Cd5Te4Se [P3m1] | r²SCAN+rVV10 and r²SCAN | wavenumber of the most intense infrared band 145 cm-1 | intensity of the strongest IR band 461 km/mol | total integrated IR intensity 1255 km/mol | highest polar LO phonon frequency 192 cm-1
Sm2Tc2O7 [Fd-3m] | r²SCAN and HSE06 | wavenumber of the most intense infrared band 383 cm-1 | intensity of the strongest IR band 7130 km/mol | total integrated IR intensity 13235 km/mol | highest polar LO phonon frequency 702 cm-1
MgIrF6 [R-3] | r²SCAN and HSE06 | wavenumber of the most intense infrared band 570 cm-1 | intensity of the strongest IR band 975 km/mol | total integrated IR intensity 2299 km/mol | highest polar LO phonon frequency 679 cm-1
Sr2SnO4 [P4_2/ncm] | r2SCAN | wavenumber of the most intense infrared band 253 cm-1 | intensity of the strongest IR band 697 km/mol | total integrated IR intensity 4666 km/mol | highest polar LO phonon frequency 735 cm-1
CuMnF6 [R-3] | r²SCAN+U and HSE06 | wavenumber of the most intense infrared band 579 cm-1 | intensity of the strongest IR band 1554 km/mol | total integrated IR intensity 2935 km/mol | highest polar LO phonon frequency 715 cm-1
La3BiS6 [R-3] | r²SCAN+rVV10 and r²SCAN | wavenumber of the most intense infrared band 214 cm-1 | intensity of the strongest IR band 1983 km/mol | total integrated IR intensity 6180 km/mol | highest polar LO phonon frequency 316 cm-1
Sr3Ga4O9 [P-1] | r2SCAN | wavenumber of the most intense infrared band 499 cm-1 | intensity of the strongest IR band 951 km/mol | total integrated IR intensity 8222 km/mol | highest polar LO phonon frequency 768 cm-1
Ruddlesden–Popper K2NiF4 | r²SCAN+U and HSE06 | wavenumber of the most intense infrared band 456 cm-1 | intensity of the strongest IR band 363 km/mol | total integrated IR intensity 1234 km/mol | highest polar LO phonon frequency 512 cm-1
Ba5OS4 [I4] | r²SCAN+rVV10 and r²SCAN | wavenumber of the most intense infrared band 146 cm-1 | intensity of the strongest IR band 1219 km/mol | total integrated IR intensity 4375 km/mol | highest polar LO phonon frequency 307 cm-1
Rb2Mn3Se4 [Ibam] | r²SCAN+rVV10 and HSE06 | wavenumber of the most intense infrared band 212 cm-1 | intensity of the strongest IR band 327 km/mol | total integrated IR intensity 952 km/mol | highest polar LO phonon frequency 262 cm-1
BaSrF4 [I4_1/amd] | r2SCAN | wavenumber of the most intense infrared band 200 cm-1 | intensity of the strongest IR band 820 km/mol | total integrated IR intensity 1293 km/mol | highest polar LO phonon frequency 363 cm-1
Sr5CaSe6 [C2/m] | r²SCAN+rVV10 and r²SCAN | wavenumber of the most intense infrared band 145 cm-1 | intensity of the strongest IR band 535 km/mol | total integrated IR intensity 2542 km/mol | highest polar LO phonon frequency 220 cm-1
Ba2YBiO6 [R-3] | r2SCAN | wavenumber of the most intense infrared band 552 cm-1 | intensity of the strongest IR band 2189 km/mol | total integrated IR intensity 8434 km/mol | highest polar LO phonon frequency 652 cm-1
orthorhombic LaScO3 | r2SCAN | wavenumber of the most intense infrared band 323 cm-1 | intensity of the strongest IR band 624 km/mol | total integrated IR intensity 5597 km/mol | highest polar LO phonon frequency 653 cm-1
Sr2PtN2 [I4/mmm] | r²SCAN and HSE06 | wavenumber of the most intense infrared band 621 cm-1 | intensity of the strongest IR band 2843 km/mol | total integrated IR intensity 4204 km/mol | highest polar LO phonon frequency 734 cm-1
Ca2PtRhO6 [C2/m] | PBEsol+U | wavenumber of the most intense infrared band 507 cm-1 | intensity of the strongest IR band 1985 km/mol | total integrated IR intensity 7827 km/mol | highest polar LO phonon frequency 683 cm-1
spinel MnCr2S4 [Fd-3m] | r²SCAN and HSE06 | wavenumber of the most intense infrared band 310 cm-1 | intensity of the strongest IR band 1182 km/mol | total integrated IR intensity 1987 km/mol | highest polar LO phonon frequency 390 cm-1
BaGa2SiSe6 [P1] | r²SCAN+rVV10 and r²SCAN | wavenumber of the most intense infrared band 426 cm-1 | intensity of the strongest IR band 350 km/mol | total integrated IR intensity 2293 km/mol | highest polar LO phonon frequency 447 cm-1
Sr3Sc2O6 [I4/mmm] | r2SCAN | wavenumber of the most intense infrared band 314 cm-1 | intensity of the strongest IR band 2738 km/mol | total integrated IR intensity 9042 km/mol | highest polar LO phonon frequency 732 cm-1
BaTeO4 [P2_1/c] | r2SCAN | wavenumber of the most intense infrared band 334 cm-1 | intensity of the strongest IR band 379 km/mol | total integrated IR intensity 3345 km/mol | highest polar LO phonon frequency 780 cm-1
low-temperature monoclinic BaBiO3 [P2_1/c] | r2SCAN | wavenumber of the most intense infrared band 420 cm-1 | intensity of the strongest IR band 856 km/mol | total integrated IR intensity 5600 km/mol | highest polar LO phonon frequency 526 cm-1
Aurivillius-phase Bi2W2O9 [Pbcn] | r2SCAN | wavenumber of the most intense infrared band 713 cm-1 | intensity of the strongest IR band 3178 km/mol | total integrated IR intensity 21133 km/mol | highest polar LO phonon frequency 1011 cm-1
LaMoO4 [Cmcm] | r²SCAN+U and HSE06 | wavenumber of the most intense infrared band 316 cm-1 | intensity of the strongest IR band 2590 km/mol | total integrated IR intensity 6860 km/mol | highest polar LO phonon frequency 903 cm-1
BaSr3Mn4O12 [P-6m2] | r²SCAN+U and HSE06 | wavenumber of the most intense infrared band 347 cm-1 | intensity of the strongest IR band 5942 km/mol | total integrated IR intensity 23636 km/mol | highest polar LO phonon frequency 798 cm-1
InSb4F13 [I-4] | r2SCAN | wavenumber of the most intense infrared band 443 cm-1 | intensity of the strongest IR band 1489 km/mol | total integrated IR intensity 5672 km/mol | highest polar LO phonon frequency 582 cm-1
Zn2NiAsO6 [C2/c] | r²SCAN+U and HSE06 | wavenumber of the most intense infrared band 405 cm-1 | intensity of the strongest IR band 1289 km/mol | total integrated IR intensity 6111 km/mol | highest polar LO phonon frequency 788 cm-1
Sr2SmNbO6 [P2_1/c] | r2SCAN | wavenumber of the most intense infrared band 313 cm-1 | intensity of the strongest IR band 1247 km/mol | total integrated IR intensity 12605 km/mol | highest polar LO phonon frequency 690 cm-1
Sr2PdO4 [Pbam] | r2SCAN | wavenumber of the most intense infrared band 338 cm-1 | intensity of the strongest IR band 1402 km/mol | total integrated IR intensity 4362 km/mol | highest polar LO phonon frequency 594 cm-1
AlBS3 [Cmc2_1] | r²SCAN+rVV10 and r²SCAN | wavenumber of the most intense infrared band 459 cm-1 | intensity of the strongest IR band 807 km/mol | total integrated IR intensity 2511 km/mol | highest polar LO phonon frequency 787 cm-1
Cd3BeSe4 [P-43m] | r²SCAN+rVV10 and r²SCAN | wavenumber of the most intense infrared band 425 cm-1 | intensity of the strongest IR band 1268 km/mol | total integrated IR intensity 2090 km/mol | highest polar LO phonon frequency 446 cm-1
TlNbOBr4 [C2] | r²SCAN+rVV10 and r²SCAN | wavenumber of the most intense infrared band 694 cm-1 | intensity of the strongest IR band 2407 km/mol | total integrated IR intensity 3646 km/mol | highest polar LO phonon frequency 785 cm-1
Na2LiAlP2 [Cmce] | r2SCAN | wavenumber of the most intense infrared band 339 cm-1 | intensity of the strongest IR band 683 km/mol | total integrated IR intensity 2269 km/mol | highest polar LO phonon frequency 469 cm-1